Computed values

Compound	Symmetry	Case	Theory	Result
Ge4HfSb4Sc3	I4mm, #107	-	PBEsol	formation energy -0.57 eV/atom
Br2ClRb	Cm, #8	(010) face, 7.7 Å thick	r2SCAN	ionization potential 6.10 eV